Simulation summary

DFT (r2SCAN) predicts that Heusler InPd2Y has a resistivity at 300 K of a square wire 8 nm wide in r2SCAN of 32.2 μΩ cm.
DFT (r2SCAN) gives PdNa2H2 (space group I4/mmm) a resistivity at 300 K of a square wire 8 nm wide in r2SCAN of 67.1 μΩ cm.
DFT (r2SCAN) gives C15 Laves phase BaPd2 (space group Fd-3m) a resistivity at 300 K of a square wire 8 nm wide in r2SCAN of 103.9 μΩ cm.
DFT (r2SCAN) gives ordered Mg0.5Zn0.5Ag (space group Fm-3m) a resistivity at 300 K of a square wire 8 nm wide in r2SCAN of 14.6 μΩ cm.
DFT (r2SCAN) gives SrPdSb (space group P63/mmc) a resistivity at 300 K of a square wire 8 nm wide in r2SCAN of 32.6 μΩ cm.
DFT (r2SCAN) gives Sr2N (space group R-3m) a resistivity at 300 K of a square wire 8 nm wide in r2SCAN of 28.3 μΩ cm.
DFT (r2SCAN) predicts that Cd2MgLa (space group Fm-3m) has a resistivity at 300 K of a square wire 8 nm wide in r2SCAN of 32.9 μΩ cm.
DFT (r2SCAN) predicts that MgLaSiB3 (space group I4/mmm) has a resistivity at 300 K of a square wire 8 nm wide in r2SCAN of 39.0 μΩ cm.
DFT (r2SCAN) gives InRh2Sc (space group Fm-3m) a resistivity at 300 K of a square wire 8 nm wide in r2SCAN of 54.7 μΩ cm.
DFT (r2SCAN) gives LaPtSi3 (space group I4mm) a resistivity at 300 K of a square wire 8 nm wide in r2SCAN of 30.1 μΩ cm.
DFT (r2SCAN) gives Al4Ti3Li (space group P4/mmm) a resistivity at 300 K of a square wire 8 nm wide in r2SCAN of 26.4 μΩ cm.
DFT (r2SCAN) predicts that YMgNiAl3 (space group Cmcm) has a resistivity at 300 K of a square wire 8 nm wide in r2SCAN of 16.5 μΩ cm.
DFT (r2SCAN) gives Al2Cu3La (space group Cmmm) a resistivity at 300 K of a square wire 8 nm wide in r2SCAN of 23.0 μΩ cm.
DFT (r2SCAN) gives ordered Zr0.5Ti1.5As (space group I4mm) a resistivity at 300 K of a square wire 8 nm wide in r2SCAN of 41.9 μΩ cm.
DFT (r2SCAN) gives AlSr4Ge3 (space group Pmm2) a resistivity at 300 K of a square wire 8 nm wide in r2SCAN of 44.4 μΩ cm.
DFT (r2SCAN) predicts that Th3Si4 (space group Immm) has a resistivity at 300 K of a square wire 8 nm wide in r2SCAN of 32.0 μΩ cm.
DFT (r2SCAN) predicts that AlCu3NiCa (space group Amm2) has a resistivity at 300 K of a square wire 8 nm wide in r2SCAN of 15.2 μΩ cm.
DFT (r2SCAN) predicts that NaCa3N (space group P3m1) has a resistivity at 300 K of a square wire 8 nm wide in r2SCAN of 16.1 μΩ cm.
DFT (r2SCAN) gives NiLaAsH (space group P3m1) a resistivity at 300 K of a square wire 8 nm wide in r2SCAN of 31.0 μΩ cm.
DFT (r2SCAN) gives YbCoSi3 (space group I4mm) a resistivity at 300 K of a square wire 8 nm wide in r2SCAN of 34.8 μΩ cm.
DFT (r2SCAN) gives HgHf3B4 (space group R-3m) a resistivity at 300 K of a square wire 8 nm wide in r2SCAN of 32.6 μΩ cm.
DFT (r2SCAN) gives LiCu2 (space group I4/mmm) a resistivity at 300 K of a square wire 8 nm wide in r2SCAN of 12.2 μΩ cm.
DFT (r2SCAN) gives AlNi (space group P2_13) a resistivity at 300 K of a square wire 8 nm wide in r2SCAN of 57.6 μΩ cm.
DFT (r2SCAN) predicts that Y3CdO (space group Pm-3m) has a resistivity at 300 K of a square wire 8 nm wide in r2SCAN of 41.2 μΩ cm.